We ran DFT-LDA on nickeline (nickel arsenide) [#194] ((10-10)-plane biaxial strain: +3%, cell clamped out of plane) and found that its lowest optical phonon at the zone centre (negative if imaginary) is 92.41 cm⁻¹.